Calculated properties

compound, space group, method, density [g/cm³], energy above competing phases [meV/atom], cohesive energy [eV/atom]
monoclinic F7RuZn, C2/c, r2SCAN+rVV10, 4.15, 23, 3.76